Computed values

Crystal; Symmetry; Functional; Reflectance at 450 nm [%]; Reflectance at 550 nm [%]; Reflectance at 633 nm [%]; Reflectance at 650 nm [%]
La₆CoRhPt₂; R3, no. 146; DFT (r2SCAN); 47; 51; 54; 55